First-principles data

DFT-r2SCAN gives Ba2LaV3O11 (space group P21/c) a mean atoms-in-molecules (AIM) charge on Ba of 1.69 e, a mean atoms-in-molecules (AIM) charge on La of 2.24 e, a mean atoms-in-molecules (AIM) charge on V of 2.23 e and a mean atoms-in-molecules (AIM) charge on O of -1.12 e.